{"compound": "CuPt-ordered Al0.5Ga0.5As", "method": "DFT-PBEsol", "hole effective mass (harmonic mean over directions) [m0]": 0.136}
{"compound": "trigonal CuNiLaNaAs2", "space_group": "#156", "system": "superlattice with 1/1 periodicity", "method": "r²SCAN+rVV10", "atomic volume [A^3/atom]": 19.9}